Computed values

We ran r2SCAN-L on a neutral Cu interstitial in LaCu$_{2}$Zn$_{2}$ [I4/mmm, #139] (25-atom cell, from the pure elements) (remark: doubtful: it includes the strain energy of another functional's geometry) and found that its formation energy E$_{f}$ is 0.93 eV.